First-principles data

At the harmonic transition-state theory on r²SCAN+rVV10//rev-vdW-DF2 level, decomposition of adsorbed CH$_{2}$C(C)C(C)CO to adsorbed CH$_{2}$C(C)CC and adsorbed CO on the Ru(0001) surface (remark: the same calculation in rev-vdW-DF2 missed its lab check on barriers) shows a log10 of the forward rate constant in s⁻¹ at 200 °C of 6.3, a log10 of the forward rate constant in s⁻¹ at 300 °C of 7.5, a log10 of the forward rate constant in s⁻¹ at 400 °C of 8.4 and a log10 k$_{b}$ (s⁻¹ per site, unit coverages) at 300 °C of 0.5.